revPBE predicts that ZrTaGe2 [R-3m] has a density of states within about 0.2 eV of the Fermi level of 0.554 states/eV per atom and a mean Fermi velocity of 4.412 10⁵ m/s.